Relaxed structures from a DFT study of interstitial Cu at the Cd core of the Frank partial of interstitial type in CdTe (F-43m)

They can include metastable forms and reference structures, such as a clean host or a free molecule. Learned potentials proposed many of the starting structures, and made any amorphous part.

The defect in the dipole's cell (Cd312CuTe312, net moment 0.8 μB), relaxed in r2SCAN:
625
Lattice="24.1519 -24.6526 0.0031 23.9229 24.6526 -0.1369 0 0 18.5481" pbc="T T T"
Cd 38.916 -4.829 -0.089
Te 30.965 -0.533 -0.061
Cd 37.026 0.073 -0.053
Cd 33.711 0.398 -0.092
Cd 25.376 0.456 -0.055
Te 25.321 3.312 -0.061
Te 33.559 3.342 -0.08
Cd 28.045 4.228 -0.075
Te 19.864 7.138 -0.059
Te 28.048 7.089 -0.086
Cd 22.588 8.013 -0.073
Cd 30.715 8.123 -0.099
Te 22.671 10.867 -0.086
Te 30.759 10.995 -0.11
Cd 25.364 11.794 -0.099
Cd 17.408 12.198 -0.075
Cd 33.297 12.323 -0.118
Te 25.411 14.638 -0.113
Cd 28.07 15.634 -0.12
Te 28.068 18.472 -0.129
Cd 27.921 -18.436 -0.025
Te 27.924 -15.619 -0.025
Cd 30.615 -14.765 -0.023
Te 14.693 -12.543 0.01
Te 30.628 -11.949 -0.031
Te 22.636 -11.826 -0.025
Cd 33.399 -11.351 -0.035
Cd 17.256 -11.262 -0.011
Cd 25.306 -10.845 -0.032
Te 9.506 -9.49 0.01
Te 33.36 -8.499 -0.045
Te 17.365 -8.416 -0.008
Cd 12.052 -8.168 0.028
Te 25.347 -8.006 -0.036
Cd 36.14 -7.963 -0.049
Cd 19.942 -7.164 -0.025
Cd 28.052 -7.1 -0.042
Cd 6.759 -5.107 0.019
Te 36.092 -5.089 -0.042
Te 19.976 -4.303 -0.024
Te 28.127 -4.249 -0.047
Cd 30.872 -3.422 -0.05
Cd 22.653 -3.303 -0.037
Te 6.703 -2.287 0.006
Cd 4.041 -1.396 -0.001
Te 22.645 -0.446 -0.045
Cd 17.058 0.307 -0.03
Te 17.019 3.32 0.021
Cd 19.746 4.252 -0.036
Te 11.855 8.55 0.026
Cd 14.696 8.765 -0.028
Te 14.635 11.633 -0.046
Te 12.222 -5.341 0.054
Cd 11.822 5.793 0.3
Cd 37.739 1.899 1.805
Te 8.072 1.549 2.014
Cd 40.526 -1.362 2.092
Cd 13.666 -1.04 2.095
Cd 45.463 2.379 2.136
Te 40.245 -5.811 2.213
Cd 42.997 -5.159 2.195
Te 16.01 -4.689 2.239
Te 43.132 -2.352 2.155
Cd 8.053 -1.249 2.235
Cd 29.527 0.422 2.247
Te 40.531 1.433 2.231
Cd 5.371 2.389 2.187
Te 29.447 3.292 2.247
Te 12.859 4.105 2.24
Cd 32.132 4.288 2.234
Te 37.418 4.632 2.248
Cd 40.024 5.789 2.178
Te 23.96 7.077 2.245
Te 32.108 7.189 2.214
Cd 26.664 8.015 2.23
Cd 34.581 8.652 2.169
Te 26.724 10.868 2.218
Te 18.638 11.082 2.246
Te 34.699 11.503 2.191
Cd 21.367 11.869 2.234
Cd 29.385 11.902 2.206
Te 21.4 14.708 2.217
Te 29.449 14.755 2.197
Cd 24.091 15.605 2.203
Cd 16.08 16.022 2.228
Cd 32.038 15.96 2.193
Te 24.089 18.439 2.183
Cd 26.742 19.418 2.186
Cd 24.085 23.222 2.161
Te 24.181 -23.259 2.278
Te 21.367 -19.456 2.297
Cd 23.995 -18.436 2.295
Te 16.023 -16.054 2.319
Te 31.92 -15.754 2.285
Te 23.95 -15.61 2.295
Cd 18.62 -14.89 2.307
Cd 26.609 -14.649 2.288
Te 34.684 -12.357 2.311
Te 18.659 -12.062 2.309
Cd 13.291 -11.764 2.328
Te 26.617 -11.821 2.29
Cd 29.319 -10.962 2.288
Cd 21.273 -10.922 2.295
Te 37.426 -9.059 2.272
Te 21.316 -8.077 2.293
Te 29.333 -8.13 2.283
Cd 15.947 -7.546 2.279
Cd 32.084 -7.426 2.275
Cd 23.988 -7.078 2.286
Te 8.22 -5.862 2.313
Te 32.088 -4.564 2.277
Te 24.038 -4.229 2.277
Cd 34.881 -3.993 2.314
Cd 18.566 -3.401 2.295
Cd 26.748 -3.315 2.271
Te 2.807 -2.398 2.323
Te 34.649 -1.07 2.35
Te 18.513 -0.515 2.292
Te 26.786 -0.46 2.263
Cd 21.22 0.468 2.268
Te 21.169 3.331 2.279
Cd 23.908 4.222 2.259
Cd 15.649 4.582 2.264
Te 5.046 5.201 2.274
Cd 7.693 6.092 2.281
Te 15.841 7.5 2.277
Cd 18.591 8.222 2.259
Cd 13.34 12.731 2.269
Te 13.43 -8.925 2.361
Cd 10.799 -4.606 2.369
Cd 10.536 9.472 2.376
Te 10.868 -1.768 2.463
Cd 36.918 -0.192 3.789
Te 39.005 -2.034 4.386
Cd 11.78 5.468 4.449
Cd 25.492 -22.249 4.549
Cd 38.884 -4.84 4.504
Cd 44.371 -1.429 4.5
Te 3.992 1.438 4.485
Te 44.338 1.383 4.516
Cd 8.968 2.357 4.542
Cd 35.755 5.083 4.511
Te 41.404 5.089 4.523
Te 28.046 7.086 4.546
Te 35.955 7.915 4.533
Cd 30.713 8.12 4.523
Cd 38.494 9.277 4.494
Te 22.675 10.866 4.55
Te 30.759 10.992 4.522
Cd 25.367 11.801 4.535
Cd 33.297 12.32 4.501
Te 25.418 14.647 4.521
Cd 28.079 15.648 4.512
Cd 20.108 15.707 4.537
Te 20.117 18.53 4.526
Te 28.096 18.488 4.494
Cd 22.804 19.409 4.511
Te 22.847 22.24 4.496
Te 25.291 -19.423 4.604
Cd 20.1 -18.513 4.635
Cd 27.93 -18.45 4.596
Te 20.01 -15.707 4.629
Te 27.916 -15.631 4.601
Cd 30.603 -14.775 4.587
Cd 22.642 -14.652 4.619
Te 14.693 -12.539 4.644
Te 30.622 -11.958 4.606
Te 22.631 -11.824 4.619
Cd 33.385 -11.329 4.631
Cd 17.248 -11.236 4.617
Cd 25.302 -10.853 4.613
Te 9.506 -9.491 4.65
Te 33.353 -8.49 4.605
Te 17.341 -8.391 4.601
Te 25.334 -8.015 4.61
Cd 36.139 -7.979 4.602
Cd 19.933 -7.179 4.611
Cd 28.039 -7.119 4.608
Cd 6.788 -5.074 4.607
Te 36.074 -5.105 4.647
Te 19.977 -4.319 4.597
Te 28.09 -4.27 4.602
Cd 14.693 -3.942 4.631
Cd 30.834 -3.455 4.598
Cd 22.651 -3.31 4.593
Te 6.811 -2.244 4.575
Cd 4.122 -1.382 4.614
Te 30.812 -0.563 4.631
Te 22.638 -0.453 4.581
Cd 17.111 0.404 4.62
Cd 25.362 0.453 4.576
Cd 41.717 2.302 4.617
Te 25.316 3.308 4.579
Te 33.529 3.292 4.559
Te 16.973 3.359 4.582
Cd 28.036 4.226 4.563
Cd 19.729 4.252 4.589
Te 8.971 5.161 4.604
Te 19.862 7.138 4.58
Cd 22.588 8.011 4.565
Te 11.838 8.312 4.629
Cd 14.647 8.73 4.578
Te 14.599 11.595 4.586
Cd 17.376 12.162 4.565
Te 17.365 14.999 4.552
Cd 12.032 -8.127 4.679
Te 14.586 -1.084 4.682
Cd 33.531 0.284 4.697
Te 12.139 -5.292 4.754
Te 11.711 1.756 4.943
Cd 11.555 -1.103 5.088
Cd 37.734 2.046 5.122
Cd 40.379 -1.321 6.738
Te 40.204 -5.79 6.84
Cd 42.951 -5.129 6.83
Te 43.006 -2.311 6.793
Te 7.667 1.394 6.805
Te 40.149 1.462 6.803
Cd 45.601 2.385 6.815
Te 37.382 4.428 6.845
Cd 39.939 5.777 6.816
Cd 34.519 8.702 6.83
Te 34.68 11.536 6.834
Cd 29.384 11.902 6.837
Te 29.442 14.754 6.831
Cd 24.096 15.603 6.841
Cd 32.025 15.968 6.823
Te 24.112 18.438 6.826
Cd 26.77 19.419 6.814
Cd 24.125 23.233 6.804
Te 24.306 -23.245 6.916
Te 21.409 -19.457 6.947
Te 29.197 -19.406 6.928
Cd 24.029 -18.425 6.928
Te 31.902 -15.718 6.919
Te 23.972 -15.602 6.933
Cd 18.596 -14.898 6.939
Cd 26.634 -14.642 6.927
Te 34.69 -12.407 6.926
Te 18.637 -12.064 6.94
Te 26.636 -11.812 6.928
Cd 21.255 -10.93 6.937
Cd 29.338 -10.939 6.925
Te 37.427 -9.081 6.91
Te 21.3 -8.083 6.934
Te 29.373 -8.102 6.922
Cd 15.975 -7.606 6.95
Cd 32.126 -7.355 6.924
Cd 23.971 -7.083 6.926
Te 16.094 -4.755 6.934
Te 32.161 -4.486 6.913
Te 24.014 -4.234 6.923
Cd 34.926 -3.736 6.935
Cd 18.613 -3.386 6.918
Cd 26.724 -3.325 6.921
Te 2.847 -2.394 6.924
Te 35.067 -0.823 6.95
Te 18.555 -0.508 6.917
Te 26.723 -0.469 6.924
Cd 29.439 0.428 6.941
Cd 21.249 0.473 6.905
Cd 5.059 2.437 6.884
Te 21.159 3.336 6.908
Te 29.428 3.296 6.892
Cd 23.898 4.222 6.896
Cd 32.116 4.289 6.859
Cd 7.708 6.143 6.912
Te 23.963 7.077 6.882
Te 32.084 7.192 6.852
Te 15.814 7.487 6.912
Cd 26.666 8.016 6.863
Cd 18.585 8.217 6.898
Cd 10.537 9.403 6.921
Te 26.724 10.868 6.852
Te 18.631 11.076 6.886
Cd 21.364 11.863 6.867
Cd 13.339 12.713 6.91
Te 21.403 14.704 6.853
Cd 16.074 16.04 6.865
Te 15.991 -16.066 6.96
Cd 13.294 -11.776 6.963
Te 13.441 -8.942 6.978
Te 8.16 -5.854 6.954
Cd 8.067 -1.419 6.957
Cd 15.912 4.537 6.973
Cd 10.692 -4.531 7.085
Te 12.98 4.716 7.104
Te 10.742 -1.762 7.601
Te 12.011 2.135 7.651
Te 14.54 -0.916 8.825
Cd 9.212 2.519 8.808
Cd 37.64 2.271 8.888
Te 39.07 -2.054 9.127
Cd 44.314 -1.431 9.124
Te 44.253 1.387 9.082
Cd 41.619 2.312 9.076
Te 41.388 5.098 9.125
Te 35.962 7.935 9.137
Te 28.072 18.471 9.144
Te 20.116 18.551 9.139
Cd 22.804 19.429 9.134
Te 22.814 22.262 9.109
Cd 22.637 -14.658 9.249
Te 30.627 -11.949 9.247
Cd 33.398 -11.354 9.246
Cd 25.304 -10.85 9.245
Te 33.357 -8.502 9.236
Te 25.341 -8.012 9.241
Cd 36.136 -7.976 9.222
Cd 28.045 -7.112 9.237
Te 36.078 -5.1 9.206
Cd 38.89 -4.859 9.183
Te 28.106 -4.262 9.235
Cd 14.668 -3.759 9.162
Cd 30.849 -3.449 9.229
Cd 22.648 -3.308 9.25
Te 30.858 -0.555 9.249
Te 22.627 -0.45 9.243
Cd 17.06 0.308 9.244
Cd 33.565 0.31 9.159
Te 3.938 1.423 9.246
Te 25.307 3.311 9.22
Te 33.522 3.313 9.182
Cd 28.025 4.233 9.208
Cd 19.747 4.252 9.24
Cd 35.729 5.127 9.181
Te 9.052 5.258 9.222
Te 19.865 7.137 9.215
Te 28.035 7.092 9.188
Cd 22.589 8.011 9.199
Cd 30.698 8.131 9.167
Cd 14.698 8.764 9.245
Cd 38.513 9.291 9.16
Te 22.672 10.865 9.186
Te 30.753 11.001 9.158
Te 14.638 11.632 9.225
Cd 25.366 11.793 9.172
Cd 17.409 12.204 9.206
Cd 33.283 12.341 9.151
Te 25.414 14.637 9.159
Te 17.373 15.038 9.192
Cd 28.073 15.634 9.152
Cd 20.119 15.727 9.166
Cd 25.463 -22.226 9.279
Te 25.29 -19.405 9.258
Cd 20.095 -18.513 9.255
Cd 27.928 -18.434 9.252
Te 20.001 -15.706 9.256
Te 27.925 -15.617 9.253
Cd 30.616 -14.765 9.255
Te 14.685 -12.528 9.295
Te 22.634 -11.828 9.25
Cd 17.255 -11.258 9.273
Te 9.501 -9.476 9.28
Te 17.361 -8.414 9.272
Cd 12.053 -8.164 9.301
Cd 19.939 -7.165 9.257
Te 12.223 -5.339 9.327
Cd 6.764 -5.108 9.291
Te 19.97 -4.305 9.256
Te 6.706 -2.289 9.279
Cd 4.045 -1.397 9.273
Cd 25.351 0.457 9.258
Te 17.019 3.321 9.296
Te 11.856 8.55 9.302
Cd 36.905 -0.283 9.372
Cd 11.823 5.793 9.574
Te 8.08 1.549 11.288
Cd 13.67 -1.037 11.371
Te 40.385 1.411 11.439
Cd 45.457 2.386 11.424
Te 37.389 4.476 11.417
Cd 24.088 23.225 11.435
Te 37.429 -9.062 11.542
Te 40.22 -5.775 11.513
Cd 42.978 -5.147 11.472
Te 16.008 -4.685 11.516
Te 32.158 -4.5 11.547
Te 43.042 -2.334 11.465
Cd 40.406 -1.391 11.535
Cd 8.057 -1.249 11.507
Te 35.041 -0.978 11.541
Cd 5.382 2.392 11.464
Te 29.439 3.305 11.526
Te 12.86 4.103 11.513
Cd 23.906 4.226 11.545
Cd 32.112 4.319 11.491
Cd 15.649 4.583 11.539
Cd 39.958 5.734 11.467
Te 23.958 7.08 11.521
Te 32.092 7.215 11.482
Cd 26.66 8.02 11.509
Cd 18.592 8.222 11.533
Cd 34.545 8.699 11.465
Te 26.724 10.871 11.492
Te 18.64 11.083 11.522
Te 34.683 11.541 11.466
Cd 21.369 11.87 11.505
Cd 29.385 11.904 11.481
Cd 13.345 12.729 11.541
Te 21.403 14.709 11.484
Te 29.451 14.756 11.47
Cd 24.094 15.604 11.476
Cd 32.038 15.963 11.471
Cd 16.076 16.054 11.519
Te 24.092 18.439 11.456
Cd 26.745 19.418 11.459
Te 24.173 -23.256 11.552
Te 21.378 -19.45 11.581
Cd 24.005 -18.425 11.575
Te 16.015 -16.098 11.602
Te 31.923 -15.751 11.562
Te 23.955 -15.6 11.572
Cd 18.607 -14.91 11.585
Cd 26.614 -14.634 11.565
Te 34.687 -12.354 11.59
Te 18.658 -12.077 11.584
Cd 13.287 -11.75 11.617
Te 26.631 -11.805 11.566
Cd 21.271 -10.927 11.572
Cd 29.333 -10.932 11.563
Te 13.427 -8.914 11.639
Te 21.321 -8.08 11.57
Te 29.365 -8.098 11.558
Cd 15.946 -7.542 11.559
Cd 32.118 -7.369 11.553
Cd 23.993 -7.076 11.566
Te 8.222 -5.86 11.587
Cd 10.8 -4.604 11.642
Te 24.049 -4.226 11.559
Cd 34.959 -3.919 11.561
Cd 18.565 -3.399 11.575
Cd 26.76 -3.307 11.565
Te 2.807 -2.398 11.595
Te 18.509 -0.514 11.572
Te 26.799 -0.452 11.562
Cd 29.541 0.438 11.606
Cd 21.214 0.47 11.556
Te 21.167 3.333 11.558
Te 5.051 5.204 11.551
Cd 7.698 6.095 11.556
Te 15.842 7.501 11.551
Te 10.872 -1.766 11.736
Cd 10.539 9.475 11.652
Cd 37.622 1.69 12.17
Cu 36.584 -0.255 13.589
Te 38.725 -1.9 13.728
Cd 11.782 5.468 13.723
Cd 25.497 -22.244 13.816
Cd 38.883 -4.706 13.794
Te 6.818 -2.244 13.847
Cd 44.371 -1.423 13.769
Te 3.995 1.439 13.755
Te 44.281 1.386 13.768
Cd 41.616 2.231 13.831
Cd 8.97 2.357 13.818
Te 33.565 3.426 13.805
Te 41.38 5.038 13.781
Cd 35.909 5.121 13.801
Te 28.045 7.096 13.825
Cd 22.589 8.014 13.842
Te 35.975 7.951 13.774
Cd 30.711 8.129 13.81
Cd 38.51 9.292 13.78
Te 22.677 10.868 13.822
Te 30.757 11 13.799
Cd 25.37 11.802 13.811
Cd 17.375 12.168 13.838
Cd 33.293 12.329 13.793
Te 25.422 14.647 13.793
Te 17.366 15.004 13.826
Cd 28.083 15.647 13.787
Cd 20.111 15.702 13.806
Te 20.117 18.524 13.787
Te 28.099 18.487 13.766
Cd 22.801 19.408 13.781
Te 22.842 22.239 13.763
Te 25.298 -19.418 13.88
Cd 20.061 -18.529 13.903
Cd 27.935 -18.443 13.872
Te 20.003 -15.718 13.904
Te 27.919 -15.623 13.876
Cd 30.605 -14.765 13.861
Cd 22.633 -14.652 13.894
Te 14.705 -12.53 13.919
Te 30.624 -11.947 13.88
Te 22.639 -11.82 13.893
Cd 33.385 -11.317 13.905
Cd 17.261 -11.232 13.893
Cd 25.311 -10.837 13.888
Te 9.502 -9.483 13.931
Te 33.355 -8.475 13.881
Te 17.348 -8.387 13.876
Te 25.363 -7.996 13.884
Cd 36.144 -7.988 13.872
Cd 19.94 -7.175 13.887
Cd 28.069 -7.081 13.882
Cd 6.791 -5.075 13.883
Te 36.082 -5.118 13.892
Te 19.985 -4.315 13.873
Te 28.159 -4.229 13.877
Cd 14.691 -3.938 13.908
Cd 30.91 -3.389 13.873
Cd 22.659 -3.303 13.871
Cd 4.131 -1.381 13.881
Te 31.054 -0.496 13.872
Te 22.649 -0.447 13.863
Cd 17.107 0.408 13.897
Cd 25.375 0.459 13.871
Cd 33.797 0.52 13.871
Te 25.324 3.315 13.859
Te 16.972 3.362 13.858
Cd 28.045 4.238 13.852
Cd 19.728 4.254 13.866
Te 8.973 5.162 13.88
Te 19.863 7.139 13.854
Te 11.84 8.312 13.903
Cd 14.649 8.732 13.853
Te 14.6 11.596 13.861
Cd 12.028 -8.12 13.959
Te 12.136 -5.286 14.031
Te 14.584 -1.081 13.959
Te 11.711 1.757 14.22
Cd 11.553 -1.102 14.363
Cd 37.59 1.659 15.023
Cd 40.366 -1.428 15.971
Cd 45.583 2.389 16.047
Te 40.2 -5.767 16.1
Cd 42.959 -5.153 16.103
Te 43.016 -2.34 16.051
Te 35.281 -0.752 16.133
Te 7.665 1.394 16.079
Te 40.239 1.365 16.11
Te 37.359 4.323 16.082
Cd 39.861 5.693 16.059
Te 32.1 7.212 16.127
Cd 26.669 8.02 16.146
Cd 34.563 8.684 16.108
Te 26.725 10.871 16.13
Te 34.69 11.526 16.108
Cd 21.366 11.86 16.14
Cd 29.387 11.901 16.12
Te 21.407 14.7 16.122
Te 29.442 14.754 16.11
Cd 24.098 15.601 16.112
Cd 32.024 15.968 16.109
Cd 16.07 16.063 16.129
Te 24.115 18.436 16.093
Cd 26.771 19.419 16.085
Cd 24.14 23.237 16.058
Te 24.294 -23.242 16.17
Te 21.4 -19.452 16.208
Te 29.199 -19.406 16.203
Cd 24.019 -18.42 16.197
Te 15.992 -16.126 16.227
Te 31.904 -15.716 16.191
Te 23.974 -15.596 16.205
Cd 18.577 -14.919 16.214
Cd 26.635 -14.629 16.2
Te 34.692 -12.404 16.196
Te 18.643 -12.079 16.212
Cd 13.296 -11.776 16.238
Te 26.648 -11.798 16.202
Cd 21.257 -10.931 16.21
Cd 29.349 -10.912 16.199
Te 37.427 -9.076 16.187
Te 21.313 -8.081 16.206
Te 29.402 -8.072 16.196
Cd 15.976 -7.605 16.222
Cd 32.154 -7.302 16.198
Cd 23.984 -7.072 16.196
Te 8.158 -5.855 16.233
Te 16.096 -4.754 16.207
Te 32.235 -4.426 16.191
Te 24.042 -4.221 16.192
Cd 35.032 -3.735 16.191
Cd 18.613 -3.383 16.19
Cd 26.754 -3.303 16.185
Te 2.858 -2.394 16.19
Cd 8.066 -1.418 16.233
Te 18.556 -0.505 16.191
Te 26.811 -0.448 16.179
Cd 29.563 0.427 16.163
Cd 21.248 0.477 16.179
Cd 5.057 2.437 16.157
Te 21.162 3.34 16.183
Te 29.465 3.3 16.159
Cd 23.901 4.228 16.172
Cd 32.147 4.316 16.151
Cd 15.911 4.538 16.248
Cd 7.709 6.145 16.186
Te 23.965 7.082 16.158
Te 15.813 7.488 16.187
Cd 18.584 8.216 16.172
Cd 10.538 9.406 16.192
Te 18.632 11.074 16.155
Cd 13.341 12.718 16.186
Te 13.442 -8.941 16.252
Cd 10.689 -4.529 16.364
Te 12.979 4.717 16.379
Te 10.741 -1.759 16.877
Te 12.01 2.135 16.928
Te 14.538 -0.917 18.098
Cd 9.209 2.518 18.084
Cd 44.356 -1.421 18.349
Te 44.282 1.391 18.333
Cd 14.667 -3.761 18.435
Te 39.015 -2.029 18.375
Cd 41.633 2.308 18.374
Cd 35.904 5.001 18.42
Te 41.373 5.093 18.369
Te 35.988 7.871 18.398
Cd 38.495 9.27 18.405
Te 17.375 15.031 18.446
Cd 20.123 15.713 18.439
Te 20.127 18.533 18.409
Cd 22.81 19.426 18.402
Te 22.846 22.256 18.365
Cd 25.449 -22.231 18.538
Te 25.282 -19.408 18.524
Cd 20.073 -18.52 18.517
Te 20.002 -15.709 18.528
Cd 22.635 -14.658 18.52
Te 3.928 1.423 18.514
Te 9.051 5.257 18.496
